DFT results

Crystal	Case	Theory	Remark	ZPE-uncorrected reaction energy (electronic energies only) [eV]	Reaction free energy at 200 °C with each gas at 1 bar [eV]	Reaction free energy at 300 °C with each gas at 1 bar [eV]	Reaction free energy at 400 °C with each gas at 1 bar [eV]
the reaction Ni(iPr-amd)2(g) + Si2H6(g) → NiSi2(s) + 6 C2H2(g) + 4 HCN(g) + 12 H2(g)	iPr-amd: N,N'-diisopropylacetamidinate	r²SCAN+rVV10//rev-vdW-DF2	this method missed its lab check, putting depositions too far uphill	25.40	8.90	6.08	3.24